At the HSE06 ΔSCF on r2SCAN geometries level, Mg at the B position neighboring H in an interstitial position (Mg<sub>B</sub>–H<sub>i</sub>) in cubic boron nitride (charge -2, atom: B with 1 H at 1.16 Å and 3 N at 1.52 to 1.58 Å, 1.2 Å from the defect) (remark: such values missed their lab check, which had only other elements) shows a core-level B 1s binding-energy shift (relative to the perfect crystal) of -2.51 eV.

At the HSE06 ΔSCF on r2SCAN+rVV10 geometries level, a B atom (in B2H6; bonded to 4 H) of reacted B2H6 (rearranged) on fluorinated ZnO(10-10) surface of wurtzite, 11.9 F per nm² (surface concentration Γ = 0.75 nm⁻²) (remark: not checked against measurements; the surface is metastable, as it has a lower form; other products may be lower) shows a core-level B 1s binding-energy shift (relative to B bonded to 4 H and B in gaseous B2H6) of -1.80 eV.

At the r2SCAN ΔSCF on r2SCAN+rVV10 geometries level, a B atom (bonded to 3 Cl, and to O of the surface) of intact adsorbed BCl3 on hydroxylated monoclinic HfO<sub>2</sub>(001) surface (7.6 bridging OH/nm²) (surface concentration Γ = 0.95 nm⁻²) (remark: not checked against measurements) shows a core-level B 1s binding-energy shift (relative to B bonded to 3 Cl in gaseous BCl3) of -2.00 eV, an initial-state part of the B 1s shift (relative to B bonded to 3 Cl in gaseous BCl3) of -0.66 eV and a final-state (screening) part of the B 1s shift (relative to B bonded to 3 Cl in gaseous BCl3) of -1.34 eV.

At the PBEsol ΔSCF on r2SCAN geometries level, B on Si's site next to P on Si's site in HfSiO4 (space group I41/amd) (charge 0, atom: B with 4 O at 1.50 to 1.51 Å, part of the defect) (remark: such values missed their lab check, which had only other elements) shows a core-level B 1s binding-energy shift (relative to B on Si's site at charge -1) of 0.28 eV.

According to r2SCAN ΔSCF, Al on Si's site next to B on Si's site in 4H-SiC (space group P63mc) (4H polytype, charge 0, on the Si site with 4 C at 1.88 to 1.89 Å and the Si site with 4 C at 1.89 to 1.90 Å, atom: B with 3 C at 1.60 to 1.66 Å, part of the defect) (remark: such values missed their lab check, which had only other elements; less sure, as charge may have moved towards the hole) has a core-level B 1s binding-energy shift (relative to B on Si's site at charge -1) of 0.61 eV and a final-state (screening) part of the B 1s shift (relative to B on Si's site at charge -1) of -0.02 eV.

At the r2SCAN ΔSCF on r2SCAN+rVV10 geometries level, a B atom (in BCl2; bonded to 2 Cl, and to 3 Ta of the surface) of the adsorbed product of the step BCl3 → BCl2* + Cl* on uncovered (110) face of tantalum (surface concentration Γ = 0.81 nm⁻²) (remark: not checked against measurements; the product may have lower forms) shows a core-level B 1s binding-energy shift (relative to B bonded to 3 Cl in gaseous BCl3, after adding the adsorbate-free surface's work function) of -5.58 eV, an initial-state part of the B 1s shift (relative to B bonded to 3 Cl in gaseous BCl3, after adding the adsorbate-free surface's work function) of -1.80 eV and a final-state (screening) part of the B 1s shift (relative to B bonded to 3 Cl in gaseous BCl3, after adding the adsorbate-free surface's work function) of -3.78 eV.

At the HSE06 ΔSCF on r2SCAN geometries level, B at the In position neighboring H in an interstitial position (B<sub>In</sub>–H<sub>i</sub>) in InP (indium(III) phosphide) (charge +1, atom: B with 3 P at 1.96 Å, part of the defect) (remark: such values missed their lab check, which had only other elements; one k-point can split like atoms by about 0.3 eV) shows a core-level B 1s binding-energy shift (relative to B on In's site at charge 0) of 0.19 eV.